Calculations on SiI₄ in Pa-3, cubic with diffusion Monte Carlo on cohesion (with LDA's fixed nodes, against r²SCAN) yield a change in cohesive energy on going from DFT to diffusion QMC of 0.06 eV per atom.
With diffusion Monte Carlo on cohesion (with LDA's fixed nodes, against r²SCAN+rVV10), we obtain for PO₂F in P2₁2₁2₁, orthorhombic a change in cohesive energy on going from DFT to diffusion QMC of -0.07 eV per atom.
Calculations on dry ice (CO₂) with diffusion Monte Carlo on cohesion (with LDA's fixed nodes, against r²SCAN+rVV10) yield a change in cohesive energy on going from DFT to diffusion QMC of -0.10 eV per atom.
With diffusion Monte Carlo on cohesion (with LDA's fixed nodes, against r²SCAN), we obtain for BaSrI₄ in P2₁/m, monoclinic a change in cohesive energy on going from DFT to diffusion QMC of 0.18 eV per atom.
Calculations on ScZrO₂N in Ibca, orthorhombic with diffusion Monte Carlo on cohesion (with LDA's fixed nodes, against r²SCAN+rVV10) yield a change in cohesive energy on going from DFT to diffusion QMC of -0.19 eV per atom.
With diffusion Monte Carlo on cohesion (with LDA's fixed nodes, against r²SCAN), we obtain for SrZrO₃ in Imma, orthorhombic a change in cohesive energy on going from DFT to diffusion QMC of -0.05 eV per atom.
Calculations on PBrCl₄ in P4/nmm, tetragonal with diffusion Monte Carlo on cohesion (with LDA's fixed nodes, against r²SCAN+rVV10) yield a change in cohesive energy on going from DFT to diffusion QMC of -0.09 eV per atom.
With diffusion Monte Carlo on cohesion (with LDA's fixed nodes, against r²SCAN), we obtain for SiNI in Pca2₁, orthorhombic a change in cohesive energy on going from DFT to diffusion QMC of 0.10 eV per atom.